Calculated properties

TiC on 1.9 nm HfO2 and 0.7 nm SiO2, cap plane with 1 Ti, oxygen plane with 3 N, contact plane with 4 Al by Tsu-Esaki tunnelling with the PBEsol/HSE06 barrier and PBEsol band mass → log₁₀ of the leakage current density through the gate stack -5.26 A/cm²
MoC on 2.9 nm HfO2 and 0.4 nm SiO2, cap plane with 1 Al, contact plane with 2 Pt by Tsu-Esaki tunnelling with the PBEsol/HSE06 barrier and PBEsol band mass → log₁₀ of the leakage current density through the gate stack -7.63 A/cm²